Computed values

crystal & case & method & remark & log10 of the reaction probability per collision from the gas (300 °C, if the layer doesn't block it) \\
\hline
N2H4* → 2 NH2* on F-precovered Mo(110) (7.1 F/nm²) & 1.12 nm² cell & harmonic transition-state theory on r2SCAN+rVV10//rev-vdW-DF2 & the same calculation in rev-vdW-DF2 missed its lab check on clean surfaces' barriers; the layer rearranges into a higher form than its reference, and a lower one may exist; any barrier to entering the layer is left out & 0.0 \\